Simulation summary

Q: What does PBE0-D3(BJ)/SMD//B3LYP-D4 with no outer waters give for the reaction [Co(H2O)6]²⁺ + C2H4NO2⁻ ⇌ [Co(C2H4NO2)(H2O)4]⁺ + 2 H2O in aqueous solution (ligand, in any protonation state: glycinate) (remark: the same calculation in ωB97M-V/SMD missed its lab check; the method's mean absolute error on like measurements is 8.8 log units)?
A: The log10 of the binding constant at 25 °C is 13.8.

Q: What does PBE0-D3(BJ)/SMD//B3LYP-D4 with no outer waters give for the binding of the C2F3O2⁻ anion to [Cu(H2O)6]²⁺ yielding [Cu(C2F3O2)(H2O)5]⁺ + H2O in water (ligand, in any protonation state: trifluoroacetate) (remark: the same calculation in ωB97M-V/SMD missed its lab check; the method's mean absolute error on like measurements is 8.8 log units)?
A: The log10 of the binding constant at 25 °C is 5.1.

Q: What does r2SCAN-D4/SMD//B3LYP-D4 with 12 explicit outer waters give for the aqueous equilibrium [Ru(H2O)6]²⁺ + C3H2O4²⁻ ⇌ [Ru(C3H2O4)(H2O)4] + 2 H2O (ligand, in any protonation state: malonate) (remark: the same calculation in ωB97M-V/SMD missed its lab check; the method's mean absolute error on like measurements is 1.9 log units; a structure keeps a stray imaginary mode)?
A: The log10 of the binding constant at 25 °C is 10.5.

Q: What does ωB97M-V/SMD//B3LYP-D4 with 12 explicit outer waters give for the reaction [In(C2O4)(H2O)4]⁺ + C2O4²⁻ ⇌ [In(C2O4)2(H2O)2]⁻ + 2 H2O in aqueous solution (ligand, in any protonation state: oxalate) (remark: this method missed its lab check; the method's mean absolute error on like measurements is 1.8 log units)?
A: The log10 of the binding constant at 25 °C is 4.4 and the standard Gibbs energy of reaction at 25 °C is -25.3 kJ/mol.

Task: estimate the ωB97M-V/SMD//B3LYP-D4 with no outer waters result for the reaction [Fe(H2O)6]³⁺ + NH3 ⇌ [Fe(NH3)(H2O)5]³⁺ + H2O in aqueous solution (remark: this method missed its lab check; the method's mean absolute error on like measurements is 8.1 log units).
Answer: log10 of the binding constant at 25 °C 7.2 and standard Gibbs energy of reaction at 25 °C -41.0 kJ/mol

Q: What does ωB97M-V/SMD//B3LYP-D4 with 12 explicit outer waters give for the reaction [Al(C6H4O2)(H2O)4]⁺ + C6H4O2²⁻ ⇌ [Al(C6H4O2)2(H2O)2]⁻ + 2 H2O in aqueous solution (ligand, in any protonation state: catecholate) (remark: this method missed its lab check; the method's mean absolute error on like measurements is 1.8 log units)?
A: The log10 of the binding constant at 25 °C is 16.3 and the standard Gibbs energy of reaction at 25 °C is -93.2 kJ/mol.

Task: estimate the r2SCAN-D4/SMD//B3LYP-D4 with 12 explicit outer waters result for [IrCl2(H2O)4]⁺(aq) + Cl⁻(aq) ⇌ [IrCl3(H2O)3](aq) + H2O (remark: the same calculation in ωB97M-V/SMD missed its lab check; the method's mean absolute error on like measurements is 1.9 log units).
Answer: log10 of the binding constant at 25 °C 2.6

Task: estimate the DLPNO-CCSD(T)/CBS//B3LYP-D4 plus ωB97M-V/SMD solvation with no outer waters result for the aqueous equilibrium [In(H2O)6]³⁺ + C2F3O2⁻ ⇌ [In(C2F3O2)(H2O)5]²⁺ + H2O (ligand, in any protonation state: trifluoroacetate) (remark: the same calculation in ωB97M-V/SMD missed its lab check; the method's mean absolute error on like measurements is 9.5 log units).
Answer: log10 of the binding constant at 25 °C 6.2

Q: What does PBE0-D3(BJ)/SMD//B3LYP-D4 with no outer waters give for [Co(CH2N5)(H2O)5]⁺(aq) + CH2N5⁻(aq) ⇌ [Co(CH2N5)2(H2O)4](aq) + H2O (ligand, in any protonation state: 5-aminotetrazolate) (remark: the same calculation in ωB97M-V/SMD missed its lab check; the method's mean absolute error on like measurements is 8.8 log units)?
A: The log10 of the binding constant at 25 °C is 5.5.

Q: What does PBE0-D3(BJ)/SMD//B3LYP-D4 with no outer waters give for the reaction [Zn(C6H4O2)(H2O)4] + C6H4O2²⁻ ⇌ [Zn(C6H4O2)2]²⁻ + 4 H2O in aqueous solution (ligand, in any protonation state: catecholate) (remark: the same calculation in ωB97M-V/SMD missed its lab check; the method's mean absolute error on like measurements is 8.8 log units)?
A: The log10 of the binding constant at 25 °C is 24.2.

Q: What does PBE0-D3(BJ)/SMD//B3LYP-D4 with no outer waters give for the aqueous-phase displacement of H2O from the [RhCl(H2O)5]²⁺ ion by Cl⁻ to form [RhCl2(H2O)4]⁺ (remark: the same calculation in ωB97M-V/SMD missed its lab check; the method's mean absolute error on like measurements is 8.8 log units)?
A: The log10 of the binding constant at 25 °C is 14.6.

Task: estimate the ωB97M-V/C-PCM//B3LYP-D4 with no outer waters result for [FeCl2(H2O)4](aq) + Cl⁻(aq) ⇌ [FeCl3(H2O)2]⁻(aq) + 2 H2O (remark: the same calculation in ωB97M-V/SMD missed its lab check).
Answer: log10 of the binding constant at 25 °C 4.0

Task: estimate the PBE0-D3(BJ)/SMD//B3LYP-D4 with no outer waters result for the aqueous equilibrium [Co(C3H4N2)(H2O)5]²⁺ + C3H4N2 ⇌ [Co(C3H4N2)2(H2O)4]²⁺ + H2O (ligand, in any protonation state: pyrazole) (remark: the same calculation in ωB97M-V/SMD missed its lab check; the method's mean absolute error on like measurements is 8.8 log units).
Answer: log10 of the binding constant at 25 °C 2.0

Q: What does PBE0-D3(BJ)/SMD//B3LYP-D4 with 12 explicit outer waters give for the complexation equilibrium [Cd(H2O)7]²⁺(aq) + C6H5O7³⁻(aq) ⇌ [Cd(C6H5O7)(H2O)5]⁻(aq) + 2 H2O (ligand, in any protonation state: citrate) (remark: the same calculation in ωB97M-V/SMD missed its lab check; the method's mean absolute error on like measurements is 2.2 log units)?
A: The log10 of the binding constant at 25 °C is 10.9.

Task: estimate the r2SCAN-D4/SMD//B3LYP-D4 with 12 explicit outer waters result for C6H5N3 binding to [Co(H2O)6]²⁺ in water (giving [Co(C6H5N3)(H2O)5]²⁺ + H2O) (ligand, in any protonation state: benzotriazole) (remark: the same calculation in ωB97M-V/SMD missed its lab check; the method's mean absolute error on like measurements is 1.9 log units).
Answer: log10 of the binding constant at 25 °C 1.1

Task: estimate the PBE0-D3(BJ)/SMD//B3LYP-D4 with no outer waters result for NH3 binding to [Zn(NH3)2(H2O)4]²⁺ in water (giving [Zn(NH3)3(H2O)3]²⁺ + H2O) (remark: the same calculation in ωB97M-V/SMD missed its lab check; the method's mean absolute error on like measurements is 8.8 log units).
Answer: log10 of the binding constant at 25 °C 4.9

Task: estimate the ωB97M-V/SMD//B3LYP-D4 with no outer waters result for the reaction [Au(H2O)4]³⁺ + C3H4N2 ⇌ [Au(C3H4N2)(H2O)3]³⁺ + H2O in aqueous solution (ligand, in any protonation state: imidazole) (remark: this method missed its lab check; the method's mean absolute error on like measurements is 8.1 log units).
Answer: log10 of the binding constant at 25 °C 20.8 and standard Gibbs energy of reaction at 25 °C -118.9 kJ/mol

Task: estimate the r2SCAN-D4/SMD//B3LYP-D4 with no outer waters result for the aqueous equilibrium [Mn(H2O)6]²⁺ + Cl⁻ ⇌ [MnCl(H2O)5]⁺ + H2O (remark: the same calculation in ωB97M-V/SMD missed its lab check; the method's mean absolute error on like measurements is 8.8 log units).
Answer: log10 of the binding constant at 25 °C 9.1

Task: estimate the PBE0-D3(BJ)/SMD//B3LYP-D4 with 12 explicit outer waters result for the aqueous equilibrium [Zn(H2O)6]²⁺ + C3H5O3⁻ ⇌ [Zn(C3H5O3)(H2O)5]⁺ + H2O (ligand, in any protonation state: L-lactate) (remark: the same calculation in ωB97M-V/SMD missed its lab check; the method's mean absolute error on like measurements is 2.2 log units).
Answer: log10 of the binding constant at 25 °C 4.7

Task: estimate the ωB97M-V/SMD//B3LYP-D4 with 12 explicit outer waters result for the ligand-exchange equilibrium [Zn(H2O)6]²⁺ + C2H7NO ⇌ [Zn(C2H7NO)(H2O)4]²⁺ + 2 H2O in water (ligand, in any protonation state: ethanolamine) (remark: this method missed its lab check; the method's mean absolute error on like measurements is 1.8 log units).
Answer: log10 of the binding constant at 25 °C 5.8 and standard Gibbs energy of reaction at 25 °C -33.1 kJ/mol

Q: What does r2SCAN-D4/SMD//B3LYP-D4 with 12 explicit outer waters give for [La(H2O)9]³⁺(aq) + HPO4²⁻(aq) ⇌ [La(HPO4)(H2O)7]⁺(aq) + 2 H2O (ligand, in any protonation state: phosphate) (remark: the same calculation in ωB97M-V/SMD missed its lab check; the method's mean absolute error on like measurements is 1.9 log units)?
A: The log10 of the binding constant at 25 °C is 4.7.

Task: estimate the ωB97M-V/SMD//B3LYP-D4 with no outer waters result for the binding of the CH2N5⁻ anion to [Mn(H2O)6]²⁺ yielding [Mn(CH2N5)(H2O)5]⁺ + H2O in water (ligand, in any protonation state: 5-aminotetrazolate) (remark: this method missed its lab check; the method's mean absolute error on like measurements is 8.1 log units).
Answer: log10 of the binding constant at 25 °C 3.8 and standard Gibbs energy of reaction at 25 °C -21.9 kJ/mol

Task: estimate the ωB97M-V/SMD//B3LYP-D4 with 12 explicit outer waters result for the aqueous equilibrium [Cd(H2O)7]²⁺ + C2H6O7P2²⁻ ⇌ [Cd(C2H6O7P2)(H2O)4] + 3 H2O (ligand, in any protonation state: 1-hydroxyethane-1,1-diphosphonate) (remark: this method missed its lab check; the method's mean absolute error on like measurements is 1.8 log units).
Answer: log10 of the binding constant at 25 °C 7.1 and standard Gibbs energy of reaction at 25 °C -40.3 kJ/mol

Q: What does r2SCAN-D4/SMD//B3LYP-D4 with 12 explicit outer waters give for the aqueous equilibrium [Sr(H2O)9]²⁺ + C2H6O7P2²⁻ ⇌ [Sr(C2H6O7P2)(H2O)5] + 4 H2O (ligand, in any protonation state: 1-hydroxyethane-1,1-diphosphonate) (remark: the same calculation in ωB97M-V/SMD missed its lab check; the method's mean absolute error on like measurements is 1.9 log units)?
A: The log10 of the binding constant at 25 °C is 2.2.